Q: What does DFT-PBEsol give for monoclinic Ni4CoFe5 (P2/m)?
A: The volume is 11 Å³/atom.

Q: What does DFT (LDA) give for Ti2Pt2AlAs (Pmn21) (remark: doubtful: the average over energy may be far from the value at the Fermi level itself, and can even change the other way)?
A: The density of states within about 0.4 eV of the Fermi level is 0.583 states/eV per atom.

Task: estimate the DFT-r2SCAN result for the neutral O vacancy (V_O) (site 2 of 2) in orthorhombic CdNa2SiO4 (C2221) (32 atoms per supercell).
Answer: calculated widest gap near the Fermi level 2.684 eV and calculated gap between filled and empty levels 2.684 eV

Task: estimate the DFT-r2SCAN result for Ag substituting for Pb in CaBi2Pb (P4/mmm) (25% Ag).
Answer: lattice constant a 5.108 Å, lattice constant c 4.556 Å, mean distance from the doped site to its 12 nearest neighbours 3.432 Å and change in volume per atom -3.199 %

Q: What does DFT (LDA) give for Sb at the Bi position (Sb_Bi) (site 6 of 8) in trigonal ordered Bi2Te0.25Se0.75 (P3m1) (1-in-32 replacement)?
A: The density of states within about 0.4 eV of the Fermi level is 0.444 states/eV per atom.

Q: What does DFT (LDA) give for a (110) slab of zinc-blende Si0.5Ge0.5 (H-terminated 11.9 Å slab)?
A: The electron affinity is 3.7 eV.

Task: estimate the DFT-PBE result for a (110) slab of tetragonal MoGeSi (I4mm) (4.6 Å slab).
Answer: density of states within about 0.2 eV of the Fermi level 0.747 states/eV per atom

Task: estimate the PBE+D3 result for Se at the Te position (Se_Te) (site 2 of 6) in trigonal BiSb2Te3 (P3m1) (1-in-18 replacement) (remark: doubtful: it includes the strain energy of another functional's geometry).
Answer: substitution energy -0.2 eV

Task: estimate the HSE06@PBE result for Mg at the Zn position (Mg_Zn) in rhombohedral ZnGeN2 (R-3m) (1-in-7 replacement).
Answer: calculated widest gap near the Fermi level 2.103 eV and calculated gap between filled and empty levels 2.103 eV
In the lab, undoped ZnGeN2 (Pna21) shows a band gap of 3.3 eV (approximate value).

Q: What does SevenNet-0 (machine-learned potential) give for Bi at the Sn position (Bi_Sn) in tetragonal SnSi2 (I-4m2) (1-in-10 replacement)?
A: The substitution energy is 0.8 eV.

Q: What does DFT-r2SCAN give for orthorhombic PdPtSi2 (Pmc21)?
A: The density of states within about 0.2 eV of the Fermi level is 0.232 states/eV per atom.

Q: What does MACE-MPA-0 (machine-learned potential) give for Ba2ZrTiO6 (P4mm)?
A: The volume is 14 Å³/atom.